- Sc5Ge3(0001) [P63/mcm]/Bi2Se3(0001) [R-3m] junction: r²SCAN+rVV10 (remark: this method failed a lab check: work of separation) interfacial work of separation 2.39 J m⁻²
- Fm-3m Cu(100) on P63mc MgTe(11-20), fit 2: r²SCAN+rVV10 closest atomic contact across the interface 2.58 Å, interface dipole barrier 0.281 eV
- 2D heterostructure MgCl2/Cu2WS4: r²SCAN+rVV10 interlayer binding energy per unit area 9.38 meV Å⁻², interlayer spacing 3.34 Å, interfacial dipole step ΔV -0.0568 eV
- Fm-3m TaN(100) on P4/mbm RbAlF4(001): r²SCAN+rVV10 with HSE06 band edges (remark: this method failed a lab check: a barrier's change between two metals on one substrate) electron injection barrier 4.56 eV, hole injection barrier 5.10 eV
- Al(100) [Fm-3m]/VRh3(100) [Pm-3m] junction: r²SCAN+rVV10 interfacial work of separation 5.26 J m⁻², closest atomic contact across the interface 2.44 Å, work function of Al minus that of VRh3 -0.314 eV
- Si0.4375Ge0.5625/Si0.90625Ge0.09375 on Ge(110): HSE06+SOC conduction band step from Si0.4375Ge0.5625 to Si0.90625Ge0.09375 -0.303 eV, valence band step from Si0.90625Ge0.09375 to Si0.4375Ge0.5625 0.220 eV, computed energy gap of Si0.4375Ge0.5625 0.894 eV, computed energy gap of Si0.90625Ge0.09375 0.811 eV
- Cmc21 MoP2(111) on Pnma Sb2S3(100), fit 2: r²SCAN+rVV10 closest atomic contact across the interface 2.52 Å, interface dipole barrier 0.278 eV
- Co(0001) [P63/mmc]/TiC(100) [Fm-3m] junction: r²SCAN+rVV10 interfacial work of separation 3.38 J m⁻², closest atomic contact across the interface 2.10 Å, work function of Co minus that of TiC 0.479 eV
- a-SiO2/a-HfO2 (Pm oxide layer): r2SCAN (remark: a learned potential made the glass) threshold voltage shift -0.532 V, added stack thickness Δt 2.66 Å, energy difference ΔE per cation relative to the parent oxide crystal -0.294 eV
- P-62m SrP(10-10) on Fm-3m CaSe(100): r²SCAN+rVV10 interfacial work of separation 0.804 J m⁻², closest atomic contact across the interface 2.95 Å, interface dipole barrier -0.294 eV
- MgAu(110) [Pm-3m]/MgO(100) [Fm-3m] junction, lattice match 2: r²SCAN+rVV10 (remark: this method failed a lab check: work of separation) interfacial work of separation 0.612 J m⁻²
- La2O3(0001) [P-3m1]/HfO2(111) [Fm-3m] junction: r²SCAN+rVV10 interfacial work of separation 1.41 J m⁻², closest atomic contact across the interface 1.95 Å, interface dipole barrier -1.11 eV
- Mn2Au(001) [I4/mmm]/CdZnTe2(100) [P-4m2] [zincblende (110)] junction: r²SCAN+rVV10 (remark: this method failed a lab check: work of separation) interfacial work of separation 1.44 J m⁻²
- ZnGeO3(0001) [R-3]/AlAsO4(0001) [P3121] junction: r²SCAN+rVV10 interfacial work of separation 1.27 J m⁻², closest atomic contact across the interface 1.77 Å, interface dipole barrier -1.31 eV
- RbBr(100) [Fm-3m]/WSe2(0001) [P63/mmc]: r²SCAN+rVV10 with HSE06 band edges valence band step from WSe2 to RbBr -1.40 eV, conduction band step from WSe2 to RbBr 2.54 eV
- ThN(100) [Fm-3m]/BaHfN2(001) [P4/nmm] stack: r²SCAN+rVV10 with HSE06 band edges (remark: this method failed a lab check: a barrier's change between two metals on one substrate) electron injection barrier 0.182 eV, hole injection barrier 1.96 eV
- Cu(110) [Fm-3m]/CdSnP2(101) [I-42d] junction, lattice match 3: r²SCAN+rVV10 (remark: this method failed a lab check: work of separation) interfacial work of separation 2.01 J m⁻²
- CaPtO3(011) [Cmcm]/ScN(100) [Fm-3m] junction: r²SCAN+rVV10 interfacial work of separation 2.37 J m⁻², closest atomic contact across the interface 2.05 Å, interface dipole barrier 1.06 eV
- Pna21 ZnGeN2(010) on I-4 Cu2ZnSnS4(100): r²SCAN+rVV10 interfacial work of separation 1.16 J m⁻², closest atomic contact across the interface 1.70 Å, interface dipole barrier -0.0665 eV
- Pt2Si(101) [I4/mmm]/HfSiS(001) [P4/nmm] junction: r²SCAN+rVV10 interfacial work of separation 0.988 J m⁻², closest atomic contact across the interface 2.35 Å, work function of Pt2Si minus that of HfSiS 0.274 eV
- 2D heterostructure ZnPS3/GeSe: HSE06 with r²SCAN's spin-orbit shift computed energy gap of GeSe 1.82 eV, computed energy gap of ZnPS3 3.43 eV
- GaN channel with an a-Hf0.6Y0.4O1.8 dielectric: dielectric-dependent PBE0 (remark: a learned potential made the glass) computed electronic band gap of the insulating layer 6.22 eV
- Fm-3m Ag(111) on P3121 BaZnO2(0001): r²SCAN+rVV10 with HSE06 band edges (remark: this method failed a lab check: a barrier's change between two metals on one substrate) electron injection barrier 1.80 eV, hole injection barrier 2.18 eV
- TiN(100) [Fm-3m]/Ba2ZrS4(001) [I4/mmm] junction: r²SCAN+rVV10 closest atomic contact across the interface 2.70 Å, interface dipole barrier -0.337 eV